Simulation summary

Crystal	Space group	Functional	Result	observed
AsIn	-	r2SCAN+rVV10	ρ 5.60 g/cm3; cohesive energy E_c 3.21 eV atom⁻¹	density 5.66 g/cm³ (given as specific gravity), cohesive energy 3.13 eV per atom (atomisation enthalpy)
double perovskite Gd₂IrMgO₆	-	r2SCAN	mass of O₂ liberated in step 1 per unit mass of starting material 5.1 %	-
Ba8Bi15TaO48	P312	HSE06	theoretical bandgap energy 2.78 eV	-
CdLaRbS₃	Cmcm	r2SCAN+rVV10	ΔE_f -1.69 eV atom⁻¹	-
Mo₂O₁₂V₃	Pbcn	r2SCAN	ΔE_f -2.35 eV atom⁻¹	-
Ta2VSe2S4	C2/m	r2SCAN+rVV10	atomic volume 20.7 Å^3/atom	-
Cu4ZrTe4	I-42m	r2SCANh	theoretical minimum direct band gap 2.22 eV; theoretical band gap with SOC 1.90 eV; ρ 6.32 g/cm3; E_hull (compound itself excluded from the hull) 29 meV per atom	-
Ag₈Al₇Cd₁₆S₃₂Sb	I-42m	r2SCANh	theoretical band gap with SOC 1.60 eV; ρ 4.40 g/cm3; E_hull (compound itself excluded from the hull) 21 meV per atom	-